First-principles data

| Compound | Space group | Functional | Remark | Energy relative to the composition-weighted average of Al5Ga3Sb4As4 and Al5In3Sb4As4 in their Cm forms [meV/atom] |
|---|---|---|---|---|
| Al5In2GaSb4As4 | P1 | DFT (LDA) | doubtful: it includes the strain energy of another functional's geometry | 3.008 |